DFT results

Within DFT (LDA), GaInAl4Y2N8 (space group C2/m) (remark: doubtful: it includes the strain energy of another functional's geometry) is found to have an excess enthalpy over a mechanical mixture of P2/m YAl$_{2}$InN$_{4}$ and P2/m YAl$_{2}$GaN$_{4}$ of 6.150 meV/atom.